compound	system	method	remark	lowest-energy charge state over the entire Si0.75Ge0.25 bandgap [e]
Si dangling bond (backed by three Si) with added OH near the interface of SiO2 on Si0.75Ge0.25(001) strained to Si	0.8 Å into the Si0.75Ge0.25 from interface 2	HISS	one site in one model; shallow levels aren't counted; a lower structure may be missing; its depth differs with its charge	0.00